otherwise H-covered Ge(110), band of the bend of GeH bonded to three Ge (2 modes per cell) beside the reacting site before the step SiH3CH3(g) → SiH2CH3* + H* (at two bonded surface atoms (bare Ge and bare Ge)), 1.4 nm² cell by DFT-PBEsol -> harmonic wavenumber (intensity-weighted mean) 546 cm-1